First-principles data

compound & system & theory & remark & result \\
\hline
F_i defect in amorphous In-Ga-Zn oxide, cation ratio In:Ga:Zn = 1:3:2 & site where it relaxes to a fluoride ion in the -1 charge state, F coordinated to Zn (1.95 Å) and Ga (1.98 Å), Fermi level at the CBM, relative to ½F2 & DD-PBE0 & a learned potential made the glass; not checked against measurements; one site in one model & formation energy (charge -1) -4.04 eV \\
PH2/Ni2Al3(10-11) (Al-terminated) & - & rev-vdW-DF2 & this method missed its lab check & formation energy (against PH3(g) and H2(g)) -1.44 eV \\
near-interfacial H_i defect in the SiO2-on-4H-SiC(1-100) structure & 1.8 Å into amorphous SiO2 from interface 2, bonded to 1 O at charge +1 and to 1 O at charge -1, EF at the VBM of 4H-SiC, relative to H2 molecules & r²SCAN & one site in one model; involves a charge that breaks a bond of the interface's own; the H stays a proton, with its electrons on the stack's own atoms; not checked against measurements & formation energy (charge 0) -0.16 eV; formation energy (charge -1) 0.96 eV \\
atomic W adsorbed on Si-terminated tetragonal WSi2(112) precovered with 14.5 O per nm² & 1.24 nm² cell & r²SCAN+rVV10//rev-vdW-DF2 & the same calculation in rev-vdW-DF2 missed its lab check on clean surfaces; the surface itself rearranges; the layer rearranges into a higher form than its reference, and a lower one may exist; an adsorbed state may be short-lived; the layer has a lower arrangement that the search missed; may include a further rebuilding of the surface & formation energy (against W(s)) 1.06 eV; change in adsorption energy from the clean surface (positive if weaker) -0.46 eV \\
HCO adsorbed on Mo(110) already carrying 6.2 Br adatoms per square nanometre & in-plane cell area 1.12 nm² & optB88-vdW//rev-vdW-DF2 & the same calculation in rev-vdW-DF2 missed its lab check on clean surfaces & formation energy (against CH4(g), H2O(g) and H2(g)) 0.53 eV; change in adsorption energy from the clean surface (positive if weaker) 0.38 eV \\
C_ad on the Si-terminated NbSi2(10-12) slab already carrying 11.7 O adatoms per nm² & in-plane cell area 1.53 nm² & RPBE//rev-vdW-DF2 & the same calculation in rev-vdW-DF2 missed its lab check on clean surfaces; the surface itself rearranges; the layer has a lower arrangement that the search missed; may include a further rebuilding of the surface & formation energy (against CH4(g) and H2(g)) 2.34 eV; change in adsorption energy from the clean surface (positive if weaker) 0.18 eV \\
hydrogen at an interstitial site near the junction of orthorhombic-phase Hf0.5Zr0.5O2(100) and amorphous Al2O3 & 3.6 Å into the amorphous Al2O3 from interface 1, bonded to 1 O at charge +1, bonded to 2 Al at charge -1, Fermi level at the VBM of orthorhombic Hf0.5Zr0.5O2, against H2 molecules & HSE & one site in one model; includes a wider rearrangement of the stack; not checked against measurements & formation energy (charge +1) -3.13 eV \\
CCHCHCHCH ring adsorbed on Ir(100) & - & rev-vdW-DF2 & this method missed its lab check & formation energy (against CH4(g) and H2(g)) 4.09 eV \\
interstitial O in non-crystalline Ga-Zn oxide of metal ratio Ga:Zn = 1:5 & at a site where it rests at charge 0 as a peroxide ion, with O bonded to Ga at 1.93 Å, Zn at 2.03 Å, Zn at 2.18 Å, and O bonded to Zn at 2.07 Å, Ga at 2.25 Å, Fermi level at the conduction band minimum, against ½O2 & HSE & a learned potential made the glass; not checked against measurements, and a related check on crystals missed; one site in one model; includes a lasting rearrangement of the glass & formation energy (charge -2) -1.46 eV \\
nitrogen vacancy near the interface of (0001)-oriented Al0.25Ga0.75N with Al2O3 & 1.5 Å into the Al0.25Ga0.75N from interface 1, the Ga face, (0001), of Al0.25Ga0.75N against Al2O3, at a site bonded to 1 Al + 3 Ga, Fermi level at the VBM of Al0.25Ga0.75N, against N2 molecules & HISS & one site in one model; the defect moves or rebonds away from this site; a lower state of another sort isn't counted; not converged with the cell's size; not checked against measurements & formation energy (charge +3) -4.02 eV \\
interstitial oxygen near the Si(001)/SiO2 interface (model 2) & 0.1 Å into the Si from interface 1, bonded to 2 Si at charge 0, Fermi level at the VBM of Si, against O2 molecules & HSE & one site in one model; not checked against measurements & formation energy (charge 0) -3.81 eV \\
an As vacancy near the interface of Al2O3 on In-terminated InAs(001) & 2.0 Å into the InAs from interface 1, the upper cation-terminated (001) face of InAs against Al2O3, at a site bonded to 4 In, Fermi level at the VBM of InAs, against grey As & r²SCAN & one site in one model; includes a wider rearrangement of the stack; the defect moves or rebonds away from this site; not checked against measurements & formation energy (charge -1) 2.60 eV \\
Al(CH3) on Al/Rh-terminated RhAl(110) at an Al(CH3) precoverage of 6.9 per nm² & in-plane cell area 1.01 nm² & r²SCAN+rVV10//rev-vdW-DF2 & the same calculation in rev-vdW-DF2 missed its lab check on clean surfaces & formation energy (against Al(s), CH4(g) and H2(g)) -0.06 eV; change in adsorption energy from the clean surface (positive if weaker) 0.95 eV \\
H2O impurity (one molecule, intact or as two OH) in amorphous 1:1:2 In-Ga-Zn oxide & at a site beside a void where it rests at charge 0 as two hydroxyls, with O bonded to Zn at 2.06 Å, Zn at 2.08 Å, In at 2.18 Å, and O bonded to Ga at 1.90 Å, Zn at 2.07 Å, Fermi level at the conduction band minimum, against water vapour & r²SCAN & a learned potential made the glass; not checked against measurements, and a related check on crystals missed; without dispersion; one site in one model & formation energy (charge 0) -1.75 eV \\
Me-amd adsorbed on Ru(10-15) precovered with 23.6 B per nm² & 1.35 nm² cell, Me-amd: N,N'-dimethylacetamidinate & RPBE//rev-vdW-DF2 & the same calculation in rev-vdW-DF2 missed its lab check on clean surfaces; the surface itself rearranges; the layer rearranges into a higher form than its reference, and a lower one may exist; the search may have missed a lower arrangement of the layer & formation energy (against CH4(g), NH3(g) and H2(g)) 2.99 eV; change in adsorption energy from the clean surface (positive if weaker) -1.04 eV \\
Al(Me-amd)(C2H5) adsorbed on Al/Cu-terminated θ-CuAl2(101) & Me-amd: N,N'-dimethylacetamidinate & rev-vdW-DF2 & this method missed its lab check & formation energy (against Al(s), CH4(g), NH3(g) and H2(g)) 3.49 eV \\
PH on a tetragonal MoSi2(110) surface terminated by both Mo and Si atoms & - & rev-vdW-DF2 & this method missed its lab check & formation energy (against PH3(g) and H2(g)) -1.24 eV \\
interstitial O in non-crystalline In-Zn oxide of metal ratio In:Zn = 1:3 & at a site where it sits at charge 0 as a peroxide ion, one O bonded to Zn at 1.98 and 2.00 Å, the other O to Zn at 1.99 Å and In at 2.14 Å, EF at the CBM, referenced to ½O2 & HSE06 (relaxed in HSE06) & a learned potential made the glass; not checked against measurements, and a related check on crystals missed; one site in one model; includes a lasting rearrangement of the glass & formation energy (charge -1) 0.75 eV; formation energy (charge -2) -0.32 eV \\
Al(Me-amd) adsorbed on Al/Cu-terminated η2-CuAl(001) (axes b < c < a) & Me-amd: N,N'-dimethylacetamidinate & r²SCAN+rVV10//rev-vdW-DF2 & the same calculation in rev-vdW-DF2 missed its lab check & formation energy (against Al(s), CH4(g), NH3(g) and H2(g)) 3.36 eV \\
indium vacancy near the interface of (110)-oriented In0.5Ga0.5As with Al2O3 & 2.6 Å into the In0.5Ga0.5As from interface 2, the lower (110) face of In0.5Ga0.5As against Al2O3, at a site bonded to 4 As, Fermi level at the VBM of In0.5Ga0.5As, against tetragonal In & r²SCAN & one site in one model; includes a wider rearrangement of the stack; the defect moves or rebonds away from this site; a charge may be bound only by the small cell; an unsure charge correction; not checked against measurements & formation energy (charge -3) 2.32 eV \\
Zr(CH3O)(MeCp)2(CH2) adsorbed on Al-terminated D023-ZrAl3(110) & - & optB88-vdW//rev-vdW-DF2 & the same calculation in rev-vdW-DF2 missed its lab check & formation energy (against Zr(s), CH4(g), H2O(g) and H2(g)) 9.08 eV \\
NH2NH on Rh(211) precovered with C5HF6O2 (hfac) at 1.7 per nm² & 1.78 nm² cell, hfac: hexafluoroacetylacetonate & rev-vdW-DF2 & this method missed its lab check on clean surfaces; the layer rearranges into a higher form than its reference, and a lower one may exist; the layer has a lower arrangement that the search missed; the search may have missed a lower arrangement of the layer & formation energy (against NH3(g) and H2(g)) 0.19 eV \\
Hf(HCl)CpNCl adsorbed on Hf/N-terminated HfN(100) & - & r²SCAN+rVV10//rev-vdW-DF2 & the same calculation in rev-vdW-DF2 missed its lab check; some starts fell apart, so it may be short-lived & formation energy (against Hf(s), CH4(g), HCl(g), NH3(g) and H2(g)) 0.55 eV \\
H interstitial at the SiO2/Si0.75Ge0.25(110) interface (Si0.75Ge0.25 strained to Si) & 9.4 Å into the Si0.75Ge0.25 from interface 2, bonded to 1 Ge + 1 Si at charge +1, bonded to 1 Si at charge -1, Fermi level at the VBM of Si0.75Ge0.25, against H2 molecules & r²SCAN & one site in one model; its depth differs with its charge; not checked against measurements & formation energy (charge -1) 1.90 eV \\
Ti(CH3)2 adsorbed on Si/Ti-terminated Ti5Si3(0001) & - & optB88-vdW//rev-vdW-DF2 & the same calculation in rev-vdW-DF2 missed its lab check; the program warned about an electronic state & formation energy (against Ti(s), CH4(g) and H2(g)) -0.35 eV \\
O vacancy near the interface in Hf0.5Zr0.5O2/SiO2/Si(001) & 0.1 Å into the amorphous Hf0.5Zr0.5O2 from interface 2, the first interface of SiO2 with Hf0.5Zr0.5O2, at a site bonded to 1 Si + 2 Zr, Fermi level at the VBM of Si, against O2 molecules & HISS & one site in one model; the defect moves or rebonds away from this site; includes a wider rearrangement of the stack; a lower state of another sort isn't counted; a lower structure may be missing; not checked against measurements & formation energy (charge +2) 3.96 eV \\
O-site N near the a-Al2O3/a-InGa3Zn2O8 interface & 1.2 Å into the amorphous Al2O3 from interface 1, at a site bonded to 2 Al + 1 Ga, Fermi level at the VBM of amorphous InGa3Zn2O8, against N2 molecules and O2 molecules & HISS & one site in one model; not converged with the cell's size; not checked against measurements & formation energy (charge +2) 0.75 eV; formation energy (charge +1) 2.80 eV \\
Ga on Hf's site near the interface of amorphous HfO2 on amorphous In3GaZn2O8 & 1.9 Å into the amorphous HfO2 from interface 1, at a site bonded to 8 O, Fermi level at the VBM of amorphous In3GaZn2O8, against α-Ga and hcp Hf & HSE & one site in one model; a hybrid's energy for a metal is a doubtful reference; not checked against measurements & formation energy (charge 0) 7.31 eV; formation energy (charge -1) 8.16 eV \\
amorphous InGaZnO4 (quenching rate = 3 K/ps) with one O atom replaced by F & O site, originally CN = 3 with r(O–Ga) = 1.89, 1.89, 1.92 Å, EC − EF = 0, w.r.t. ½F2 and ½O2 & r²SCAN & a learned potential made the glass; not checked against measurements; one site in one model; includes a lasting rearrangement of the glass & formation energy (charge +1) -1.57 eV \\
interstitial Fe near the Si(001)/Si4O5N2 interface & 0.2 Å into the Si from interface 2, bonded to 1 N + 4 Si at charge +2, bonded to 1 N + 5 Si at charge -1, Fermi level at the VBM of Si, against bcc Fe & HISS & one site in one model; a hybrid's energy for a metal is a doubtful reference; not checked against measurements & formation energy (charge +1) 0.68 eV; formation energy (charge 0) 2.24 eV \\
N on Si's site near the interface of pseudomorphic Si0.75Ge0.25 on Si(001) & 7.9 Å into the Si0.75Ge0.25 from interface 1, at a site bonded to 1 Ge + 3 Si, Fermi level at the VBM of Si0.75Ge0.25, against N2 molecules and Si & HISS & one site in one model; not checked against measurements & formation energy (charge +1) 1.61 eV; formation energy (charge 0) 1.80 eV; formation energy (charge -1) 2.64 eV \\
Pt(CH3)3Cp adsorbed on Si-terminated PtSi(011) (axes b < a < c) precovered with 2.5 H per nm² & in-plane cell area 1.58 nm² & r²SCAN+rVV10//rev-vdW-DF2 & the same calculation in rev-vdW-DF2 missed its lab check on clean surfaces & formation energy (against Pt(CH3)3Cp(g)) -1.02 eV; change in adsorption energy from the clean surface (positive if weaker) 0.04 eV \\